{"formula": "4H-SiC", "sg": "P63mc", "case": "Zn on Si's site, 4H polytype, charge -1, spin 1/2, on the hexagonal site of Si, about Cs symmetry, nucleus: C with 3 Si at 1.82 to 1.83 Å and 1 Zn at 2.00 Å, 3.35 Å from the atom with the most spin, mean of 2 alike", "xc": "HSE06 hybrid DFT", "carbon-13 contact hyperfine coupling [MHz]": 7.46, "axial component b of the carbon-13 hyperfine tensor (A∥ = a + 2b) [MHz]": 7.12, "N↑ − N↓ in the atom's Voronoi cell [electrons]": 0.068, "integrated s spin density inside the atomic PAW sphere [electrons]": 0.003, "site-projected net spin of p character (PAW sphere) [electrons]": 0.039}
{"formula": "cubic diamond (C)", "case": "Cu on a lattice site (Cu_{C}), charge -1, spin 1, about C2v symmetry, nucleus: C with 4 C at 1.53 to 1.55 Å, 3.93 Å from the atom with the most spin, mean of 2 alike", "xc": "PBEsol on HSE06 geometries", "carbon-13 contact hyperfine coupling [MHz]": 13.1, "axial component b of the carbon-13 hyperfine tensor (A∥ = a + 2b) [MHz]": 1.90, "N↑ − N↓ in the atom's Voronoi cell [electrons]": 0.029}